First-principles data

At the PBEsol level, neutral Vac_O (5-fold site) in monoclinic MgV2O6 in C2/m, No. 12 (27-atom host supercell) shows a M_tot per cell of 2 Bohr magnetons and a largest atomic spin magnetic moment of 0.842 Bohr magnetons.
According to PBEsol, C_N in wurtzite AlN (6.25% C substitution) has a M_tot per cell of 1 Bohr magnetons and a largest atomic spin magnetic moment of 0.324 Bohr magnetons.
According to PBE, a neutral Si vacancy (site 1 of 2) in GeSi5N8 in I-4 (28-atom cell) has a M_tot per cell of 4 Bohr magnetons and a largest atomic spin magnetic moment of 0.436 Bohr magnetons.
According to LDA+U, vanadium incorporated on the Mo sublattice in MoO3-II in P21/m, No. 11 (1 out of 8) (remark: doubtful) has a M_tot per cell of 0.279 Bohr magnetons and a largest atomic spin magnetic moment of 0.091 Bohr magnetons.